| Crystal | Case | Method | Remark | Result |
|---|---|---|---|---|
| an isolated pair of neutral Se and Os atoms | lowest electronic state found, relative to the separate atoms | scalar-relativistic PBE0 | not checked against measurements; lacks spin-orbit coupling, which matters here | pair interaction energy at an interatomic distance of 1.1 Å 126.4 eV; pair interaction energy at an interatomic distance of 1.2 Å 77.98 eV; pair interaction energy at an interatomic distance of 1.3 Å 47.41 eV; pair interaction energy at an interatomic distance of 1.4 Å 28.01 eV; pair interaction energy at an interatomic distance of 1.5 Å 15.65 eV; pair interaction energy at an interatomic distance of 1.6 Å 7.823 eV |
| neutral C atom interacting with a neutral Te atom in vacuum | lowest electronic state found, relative to the separate atoms | scalar-relativistic ωB97M-V | not checked against measurements | pair interaction energy at an interatomic distance of 0.45 Å 909.1 eV; pair interaction energy at an interatomic distance of 0.5 Å 680.4 eV; pair interaction energy at an interatomic distance of 0.6 Å 389.5 eV; pair interaction energy at an interatomic distance of 0.7 Å 232.3 eV; pair interaction energy at an interatomic distance of 0.8 Å 144.8 eV; pair interaction energy at an interatomic distance of 0.9 Å 93.65 eV |
| neutral Cr atom interacting with a neutral Rb atom in vacuum | lowest electronic state found, relative to the separate atoms | scalar-relativistic LDA | not checked against measurements | pair interaction energy at an interatomic distance of 0.25 Å 9261.3 eV; pair interaction energy at an interatomic distance of 0.3 Å 6101.8 eV; pair interaction energy at an interatomic distance of 0.35 Å 4156.4 eV; pair interaction energy at an interatomic distance of 0.4 Å 2839.3 eV; pair interaction energy at an interatomic distance of 0.45 Å 2011.5 eV; pair interaction energy at an interatomic distance of 0.5 Å 1475.1 eV |
| neutral Mg atom interacting with a neutral Ar atom in vacuum | lowest electronic state found, relative to the separate atoms | scalar-relativistic CCSD(T) | not checked against measurements | pair interaction energy at an interatomic distance of 2.6 Å 0.528 eV; pair interaction energy at an interatomic distance of 2.8 Å 0.338 eV; pair interaction energy at an interatomic distance of 3 Å 0.209 eV; pair interaction energy at an interatomic distance of 3.25 Å 0.108 eV; pair interaction energy at an interatomic distance of 3.5 Å 0.049 eV; pair interaction energy at an interatomic distance of 3.75 Å 0.017 eV |